- tetragonal Be3Te4Zn (I-42m, no. 121): r²SCAN calculated density 5.20 g/cc, energy above the convex hull of competing phases 10 meV atom⁻¹, cohesive energy 3.22 eV/atom
- Na3TeF (Pm-3m): r2SCAN+rVV10 calculated density 3.58 g/cc, energy above the convex hull of competing phases -13 meV atom⁻¹, cohesive energy 3.23 eV/atom
- hexagonal Cu4HoNi (P-6m2, no. 187): r²SCAN calculated density 9.43 g/cc, energy above the convex hull of competing phases -6 meV atom⁻¹, N(EF) 0.50 per eV per atom
- tetragonal AlPO4 (aluminum phosphate) (I-4, no. 82): r²SCAN calculated density 2.21 g/cc, energy above the convex hull of competing phases 7 meV atom⁻¹, cohesive energy 5.90 eV/atom; vs experiment: AlPO4 (trigonal, P3121): density 2.556 g/cm³ (single crystal, 298 K)
- TiTa2Nb2 (C2/m): r²SCAN calculated density 11.09 g/cc, energy above the convex hull of competing phases 29 meV atom⁻¹, cohesive energy 6.67 eV/atom, N(EF) 1.55 per eV per atom
- monoclinic AuLi3Tl2 (Cm, no. 8), NSP calculation: r²SCAN calculated density 9.05 g/cc, cohesive energy 2.35 eV/atom, N(EF) 0.309 per eV per atom
- monoclinic Al2Te6Zn3 (C2, no. 5): r2SCAN+rVV10 calculated density 5.18 g/cc, energy above the convex hull of competing phases 13 meV atom⁻¹, cohesive energy 3.04 eV/atom
- Y8As3S4 (C2/m): r²SCAN calculated density 4.95 g/cc, energy above the convex hull of competing phases 21 meV atom⁻¹, cohesive energy 5.50 eV/atom, N(EF) 0.36 per eV per atom
- tetragonal InRb (P4/nmm, no. 129): r2SCAN+rVV10 calculated density 3.67 g/cc, energy above the convex hull of competing phases 174 meV atom⁻¹, cohesive energy 1.78 eV/atom
- rhombohedral Ag3InY4 (R-3m, no. 166): r²SCAN calculated density 6.71 g/cc, energy above the convex hull of competing phases 7 meV atom⁻¹, N(EF) 0.71 per eV per atom
- tetragonal OScSn (P4/nmm, no. 129): GGA-PBEsol calculated density 5.83 g/cc, energy above the convex hull of competing phases 77 meV atom⁻¹, N(EF) 0.26 per eV per atom
- tetragonal NaNi4P2 (P42/mnm, no. 136): r²SCAN calculated density 6.19 g/cc, energy above the convex hull of competing phases 6 meV atom⁻¹, cohesive energy 4.27 eV/atom, N(EF) 0.59 per eV per atom
- marcasite-type ruthenium dinitride: r²SCAN calculated density 7.96 g/cc, energy above the convex hull of competing phases 270 meV atom⁻¹, cohesive energy 5.03 eV/atom, N(EF) 0.34 per eV per atom
- monoclinic C6Hf5Nb (C2/m, no. 12): r²SCAN calculated density 11.95 g/cc, energy above the convex hull of competing phases -4 meV atom⁻¹, cohesive energy 8.02 eV/atom, N(EF) 0.16 per eV per atom
- monoclinic Bi3S2Te2 (C2/m, no. 12): r2SCAN+rVV10 calculated density 6.99 g/cc, energy above the convex hull of competing phases 146 meV atom⁻¹, cohesive energy 2.89 eV/atom, N(EF) 0.44 per eV per atom
- Sc6CoSb2 (P-62m): r²SCAN calculated density 4.82 g/cc, energy above the convex hull of competing phases 10 meV atom⁻¹, cohesive energy 4.42 eV/atom, N(EF) 0.60 per eV per atom
- rhombohedral Ac3N2 (R-3m, no. 166): r²SCAN calculated density 8.96 g/cc, energy above the convex hull of competing phases 32 meV atom⁻¹, cohesive energy 5.03 eV/atom, N(EF) 0.64 per eV per atom
- tetragonal In8NiY2 (P4/mmm, no. 123): r²SCAN calculated density 7.57 g/cc, energy above the convex hull of competing phases -2 meV atom⁻¹, cohesive energy 3.36 eV/atom, N(EF) 0.38 per eV per atom
- tetragonal N5Sc4Ti (I4/m, no. 87): GGA-PBEsol calculated density 4.63 g/cc, energy above the convex hull of competing phases 7 meV atom⁻¹, N(EF) 0.17 per eV per atom
- monoclinic Cd3ClI2Sb (Pm, no. 6): r2SCAN+rVV10 calculated density 4.98 g/cc, energy above the convex hull of competing phases 55 meV atom⁻¹, cohesive energy 2.16 eV/atom
- tetragonal CuNaTe (P4/nmm, no. 129): r²SCAN calculated density 5.26 g/cc, energy above the convex hull of competing phases 34 meV atom⁻¹, cohesive energy 3.00 eV/atom
- monoclinic Bi2Pd3Sr (C2/m, no. 12): r2SCAN+rVV10 calculated density 10.19 g/cc, energy above the convex hull of competing phases 3 meV atom⁻¹, cohesive energy 3.93 eV/atom, N(EF) 0.44 per eV per atom
- monoclinic Mg2Sb4Sr3 (C2/m, no. 12): r2SCAN+rVV10 calculated density 4.65 g/cc, energy above the convex hull of competing phases 27 meV atom⁻¹, cohesive energy 3.30 eV/atom, N(EF) 0.11 per eV per atom
- celestine (strontium sulfate) (Pnma, no. 62): r2SCAN+rVV10 calculated density 4.04 g/cc, energy above the convex hull of competing phases -330 meV atom⁻¹, cohesive energy 5.22 eV/atom; vs experiment: density 3.97 g/cm³ (celestite, specific gravity)
- orthorhombic HgTe2Tl5 (Pbam, no. 55): r²SCAN calculated density 9.59 g/cc, energy above the convex hull of competing phases 38 meV atom⁻¹, cohesive energy 2.17 eV/atom, N(EF) 0.25 per eV per atom
- cubic SSe3Y3 (I4132, no. 214): r²SCAN calculated density 4.85 g/cc, energy above the convex hull of competing phases 34 meV atom⁻¹, cohesive energy 5.47 eV/atom, N(EF) 0.37 per eV per atom
- cubic AuCdSb (F-43m, no. 216): r²SCAN calculated density 9.94 g/cc, energy above the convex hull of competing phases 10 meV atom⁻¹, cohesive energy 2.46 eV/atom, N(EF) 0.25 per eV per atom
- hexagonal GeScTc (P-62m, no. 189): r²SCAN calculated density 7.24 g/cc, energy above the convex hull of competing phases -16 meV atom⁻¹, cohesive energy 5.38 eV/atom, N(EF) 0.65 per eV per atom
- orthorhombic AgPt3Sr4 (Pmm2, no. 25): r²SCAN calculated density 7.92 g/cc, energy above the convex hull of competing phases 13 meV atom⁻¹, cohesive energy 4.13 eV/atom, N(EF) 0.27 per eV per atom
- orthorhombic TlGaCl4 (thallium tetrachlorogallate) (Pnma, no. 62): r²SCAN calculated density 3.84 g/cc, energy above the convex hull of competing phases -76 meV atom⁻¹, cohesive energy 3.05 eV/atom
- monoclinic HfO9V3 (Cc, no. 9): r2SCAN+U calculated density 3.61 g/cc, energy above the convex hull of competing phases 51 meV atom⁻¹
- rhombohedral Bi2CoFeO6 (R3, no. 146): r²SCAN calculated density 8.91 g/cc, energy above the convex hull of competing phases 46 meV atom⁻¹, cohesive energy 4.45 eV/atom